Computed values

When Hf₂Au (I4/mmm) is calculated with HSEsol, the formation enthalpy is -0.5 eV atom⁻¹.